LiYO2 in Pnma | an optimally tuned hybrid (PBE-based) | short-range HFX fraction α<sub>SR</sub> (tuned): 29.1 % | position variance ⟨r²⟩ − ⟨r⟩² of the tuning Wannier function: 1.13 Å²
(NH4)2Zn2P6O18·8H2O in P-1 | an optimally tuned hybrid (PBE-based) | short-range HFX fraction α<sub>SR</sub> (tuned): 37.1 % | position variance ⟨r²⟩ − ⟨r⟩² of the tuning Wannier function: 0.88 Å²
CdSb<sub>2</sub>O<sub>6</sub> in P-31m | an optimally tuned hybrid (PBE-based) | short-range HFX fraction α<sub>SR</sub> (tuned): 25.3 % | position variance ⟨r²⟩ − ⟨r⟩² of the tuning Wannier function: 0.86 Å²
V2O3(SeO4)2 in C2/c | an optimally tuned hybrid (PBE-based) | short-range HFX fraction α<sub>SR</sub> (tuned): 29.1 % | position variance ⟨r²⟩ − ⟨r⟩² of the tuning Wannier function: 1.54 Å²
ZrSn<sub>3</sub>O<sub>8</sub> in P2 | an optimally tuned hybrid (PBE-based) | short-range HFX fraction α<sub>SR</sub> (tuned): 25.3 % | position variance ⟨r²⟩ − ⟨r⟩² of the tuning Wannier function: 0.92 Å²
antiperovskite lithium oxybromide | an optimally tuned hybrid (PBE-based) | short-range HFX fraction α<sub>SR</sub> (tuned): 30.8 % | position variance ⟨r²⟩ − ⟨r⟩² of the tuning Wannier function: 3.06 Å²
Ac<sub>3</sub>SbSe<sub>3</sub> in C2 | an optimally tuned hybrid (PBE-based) | short-range HFX fraction α<sub>SR</sub> (tuned): 21.8 % | position variance ⟨r²⟩ − ⟨r⟩² of the tuning Wannier function: 4.90 Å²
Ruddlesden-Popper barium orthostannate | an optimally tuned hybrid (PBE-based) | short-range HFX fraction α<sub>SR</sub> (tuned): 23.3 % | position variance ⟨r²⟩ − ⟨r⟩² of the tuning Wannier function: 1.45 Å²